Computed values

## rhombohedral CsRbO₆Cl₂ in R3m, Te replacing Cl (TeCl) (site 2 of 2), site fraction 1/6
PBE results
remark: doubtful
unit-cell parameter c: 18.23 Å